Simulation summary

Calculations on the reaction O-[C3H9Si]* + Hf(MeCp)2Me(OMe) → O-Hf(MeCp)2(OMe)* + [C3H9Si]Me (Hf(MeCp)2Me(OMe) = methoxo(methyl)bis(methylcyclopentadienyl)hafnium) at a full inhibitor layer of (dimethylamino)trimethylsilane (bound by SiMe3(NMe2) + H* → SiC3H9* + C2H7N; 2.8 per nm²), less one molecule per cell, on amorphous SiO2 with 4.1 OH/nm² (1.45 nm² cell) with rev-vdW-DF2//r²SCAN+rVV10 (remark: not checked against measurements; an unconfirmed saddle; one patch of a glass that a learned potential made; the slab has a lower form) yield a transition-state energy (relative to the separated reactants) of 1.37 eV and an activation barrier (from the adsorbed state) of 2.23 eV.
With ωB97M-V//r²SCAN+rVV10, we obtain for the reaction O-[C4H12NSi]* + HfCp2Cl2 → O-Hf(C5H5)2Cl* + [C4H12NSi]Cl (HfCp2Cl2 = dichlorobis(cyclopentadienyl)hafnium) at a full inhibitor layer of bis(dimethylamino)dimethylsilane (bound by SiMe2(NMe2)2 + H* → SiC4H12N* + C2H7N; 1.7 per nm²), less one molecule per cell, on amorphous HfO2 with 6.7 OH per nm² (1.19 nm² cell) (remark: not checked against measurements; an unconfirmed saddle; one patch of a glass that a learned potential made) a transition-state energy (relative to the separated reactants) of 0.94 eV and an activation barrier (from the adsorbed state) of 2.40 eV.
Calculations on the reaction [C5H7O2]* + Hf(OtBu)4 → OtBu* + [C5H7O2]Hf(OtBu)3 (Hf(OtBu)4 = tetrakis(tert-butoxo)hafnium) at a full inhibitor layer of acetylacetone (enol) (bound by Hacac + NH2* → C5H7O2* + NH3; 3.4 per nm²) on NH2/NH-terminated amorphous Si3N4 (4.3 NH2/nm², 4.3 NH/nm²) (1.16 nm² cell) with rev-vdW-DF2//r²SCAN+rVV10 (remark: not checked against measurements; from a constrained structure, not a true saddle; its edge-sharing tetrahedra may be unusually reactive; one patch of a glass that a learned potential made; the slab has a lower form) yield a transition-state energy (relative to the separated reactants) of 6.45 eV.
Calculations on the reaction [C2H5S2]* + MoO2Cl2 → Cl* + [C2H5S2]MoO2Cl at a full inhibitor layer of 1,2-ethanedithiol (bound by ethanedithiol + OH* → C2H5S2* + H2O; 2.7 per nm²), less one molecule per cell, on amorphous Al2O3 with 7.2 OH/nm² (1.11 nm² cell) with ωB97M-V//r²SCAN+rVV10 (remark: not checked against measurements; one patch of a glass that a learned potential made; the slab has a lower form) yield a transition-state energy (relative to the separated reactants) of -0.70 eV, an activation barrier (from the adsorbed state) of 0.71 eV, a reaction energy (from the separated reactants to the adsorbed products) of -1.34 eV and a reaction energy (from the separated reactants to the separated products) of -0.20 eV.